HSE run on monoclinic Eu2 Hf1 P4 Zr1 (P2/m) (remark: not the ground state) finished: calculated band gap = 0.0 eV
r²SCAN run on triclinic Al2 Be2 N1 P5 Si2 (P1) (remark: doubtful: differences from other cells or methods may come from unequal k-meshes, smearings or other settings) finished: static dielectric constant ε_0 = 11
LAK run on rhombohedral Al1 B2 Ga1 N4 (R3m) finished: E_form = -0.8 eV atom⁻¹
GGA-PBEsol run on trigonal Bi1 Br6 Mg1 Tl1 (P312) finished: bulk modulus B_0 = 16 GPa
MACE-MPA-0+D3(BJ) (machine-learned potential) run on Sn2O3 (C2/m), -1% biaxial strain in the (001) plane (remark: without LO-TO splitting) finished: highest-frequency Γ mode without LO–TO splitting = 571 cm⁻¹
PET-OMat-S (machine-learned potential) run on orthorhombic caesium orthovanadate (Imm2) (remark: without LO-TO splitting) finished: highest-frequency Γ mode without LO–TO splitting = 790 cm⁻¹
GGA-PBEsol run on orthorhombic Mo4 Ta1 W3 (Pmmm), -0.75% biaxial strain in the (100) plane finished: density of states within about 0.2 eV of the Fermi energy = 0.520 states/eV per atom, ⟨σ_∥⟩ (tension positive) = -4.478 GPa
GGA-PBEsol run on hexagonal Ru5 Ti3 (P-6m2) finished: softest optical mode frequency at q = 0 (negative if unstable) = -91.40 cm⁻¹